The (010) face of WRu$_6$Al$_5$ (space group Cmmm, no. 65) (19.0 Å film) was studied in PBEsol, where its computed band-gap energy equals 0.0 eV.
BiRuF$_6$ (space group R-3, no. 148) was studied in LDA, where its maximum spin magnetic moment on a single atom equals 0.789 Bohr magnetons.